formula & symmetry & system & theory & remark & net spin within the atom's Voronoi cell [electrons] \\
\hline
hexagonal lanthana & P-3m1 & O-site vacancy adjacent to a Hf-on-La substitution, charge 0, spin 1/2, on the O site with 4 La at a mean 2.39 Å, about Cs symmetry, nucleus: O with 1 Hf at 2.04 Å and 3 La at 2.38 to 2.47 Å, 2.45 Å from the atom with the most spin, mean of 2 alike & r2SCAN on HSE06 geometries & this charge is never the stable one & 0.044 \\
gallium phosphide & - & P-site vacancy adjacent to a Mg-on-Ga substitution, charge +1, spin 1/2, about C3v symmetry, nucleus: P with 4 Ga at 2.36 Å, 5.77 Å from the atom with the most spin, mean of 6 alike & r2SCAN on HSE06 geometries & this charge is never the stable one & 0.005 \\